GGA-PBEsol run on tetrataenite (NiFe) finished: formation enthalpy = -0.1 eV per atom
DFT-LDA run on trigonal PbGeP2 (space group P3m1) finished: formation enthalpy = 0.2 eV per atom
GGA-PBE run on Ti2Zr3N5 (space group R-3m) finished: formation enthalpy = -1.7 eV per atom
GGA-PBE run on SmNi9Pb2 (space group I41/amd) finished: formation enthalpy = 0.0 eV per atom
DFT-LDA run on monoclinic SnMoS4 (space group P2/m) (remark: doubtful: it includes the strain energy of another functional's geometry) finished: formation enthalpy = -0.6 eV per atom
GGA-PBE run on orthorhombic ReCo2Si7 (space group Cmcm) finished: formation enthalpy = -0.3 eV per atom
GGA-PBE run on tetragonal RuNiCo3 (space group I4mm) finished: formation enthalpy = 0.2 eV per atom
DFT-LDA run on hexagonal ordered Si0.5Ge0.5 (space group P63/mmc) finished: formation enthalpy = 0.3 eV per atom
GGA-PBE run on rhombohedral InBNSb (space group R3m) finished: formation enthalpy = 0.1 eV per atom
PBE+D3(BJ) run on trigonal TiSnTe4 (space group P3m1) finished: formation enthalpy = -0.4 eV per atom
GGA-PBEsol run on trigonal SrCdSnH2 (space group P3m1) finished: formation enthalpy = -0.3 eV per atom
DFT-LDA run on orthorhombic ordered Hf0.75Ti0.25S2 (space group Cmmm) finished: formation enthalpy = -1.4 eV per atom